{"formula": "InGaZnO4 (space group R3m) with 6.25% Pb substitution on the Ga sublattice (7.7×10²⁰ cm⁻³)", "case": "crystal with Ga and Zn in separate layers, periodic array of neutral dopants, at the undoped r2SCAN lattice, no spin-orbit coupling", "xc": "TASK on r2SCAN geometries", "remark": "not checked against measurements", "calculated mean energy of the minority-spin Pb s level in the gap (above the valence band edge) [eV]": 2.20, "calculated bottom of the minority-spin Pb s level in the gap (above the valence band edge) [eV]": 1.95, "calculated top of the minority-spin Pb s level in the gap (above the valence band edge) [eV]": 2.25, "filling of the minority-spin Pb s level in the gap [%]": 0.0, "share on Pb of the minority-spin Pb s level in the gap [%]": 34}